Simulation summary

We ran r2SCAN meta-GGA on SnSiO4 (Cmmm) (+0.8% uniaxial strain along [100]) and found that its strain energy per atom is 0.762 meV per atom and its uniaxial tensile stress (negative in compression) is 3.440 GPa.
When Na₆SbBi (P6̄m2, hexagonal) (ε_[0001] = +2%, uniaxial) is calculated with DFT-LDA, the strain energy per atom is 1.735 meV per atom and the uniaxial tensile stress (negative in compression) is 0.954 GPa.
We ran GFN1-xTB (tight binding) on B₂NP (R3m, rhombohedral) (biaxially strained by +1% in the (0001) plane) and found that its strain energy per atom is 2.530 meV per atom and its mean biaxial stress (tension positive) is 4.468 GPa.
When HfZr₅CN₅ (P3m1, trigonal) (ε_[11̄00] = -1.5%, uniaxial) is calculated with PET-OMat-S (machine-learned potential), the strain energy per atom is 2.748 meV per atom and the uniaxial tensile stress (negative in compression) is -4.842 GPa.
We ran PET-OMat-S (machine-learned potential) on SnSi₅C₆ (P3m1, trigonal) (+2.25% biaxial strain in (0001), no Poisson relaxation) and found that its strain energy per atom is 16.45 meV per atom and its mean biaxial stress (tension positive) is 9.789 GPa.
When Al₂NaKTe₄ (I422, tetragonal) (ε_[001] = +3%, uniaxial) is calculated with PET-OMAD-S (machine-learned potential), the strain energy per atom is 5.323 meV per atom and the uniaxial tensile stress (negative in compression) is 1.907 GPa.
We ran PET-OMat-S (machine-learned potential) on CrMo₂Ta₃N₆ (C2/m, monoclinic) (biaxially strained by -0.75% in the (001) plane) and found that its strain energy per atom is 1.879 meV per atom and its mean biaxial stress (tension positive) is -3.988 GPa.
When Ni₁₂Fe₃Mn (P4/mmm, tetragonal) (biaxially strained by +1.6% in the (001) plane) is calculated with MEAM (force field), the strain energy per atom is 4.634 meV per atom and the mean biaxial stress (tension positive) is 4.027 GPa.